Computed values

With HSE06+D3(BJ), we obtain for NbTe2Cl2 (C2/m, no. 12) a calculated min. direct gap of 0.671 eV.
Calculations on MgCu2SnTe3Se (Cm, no. 8) with SCAN yield a calculated min. direct gap of 0.218 eV.